According to LAK, Ge1 Sn1 (space group P63mc, hexagonal) (remark: doubtful: it includes the strain energy of another functional's geometry) has a formation energy of 0.11 eV/atom.
According to MACE-MPA-0 (machine-learned potential), Nb1 W2 (space group P-3m1, trigonal) has a volume of 17.1 Å³/atom.
At the DFT (PBEsol) level, HfCo2 (space group Fd-3m) (on the lattice of TiCo2) shows a density of states within about 0.2 eV of the Fermi level of 1.151 states/eV per atom and a largest spin moment on one atom of 0.000 μB.
According to DFT (r2SCAN), Al2 Cu1 (space group C2/m, monoclinic) ((001) biaxial strain, ε = +1%) has a density of states within about 0.2 eV of the Fermi level of 0.263 states/eV per atom, an energy relative to the unstrained cell of 1.181 meV/atom and a mean in-plane stress, positive in tension of 1.567 GPa.